- Sr2AlGaSi2H2 [Pm]: GGA-PBEsol energy of mixing from SrAlSiH and SrGaSiH in the P3m1 structure 1.976 meV/atom
- NbHfC2 [P4/mmm, no. 123], zirconium incorporated on the hafnium sublattice, substitution level 1/8: GGA-PBEsol density of states within about 0.4 eV of the Fermi level 0.280 states/eV per atom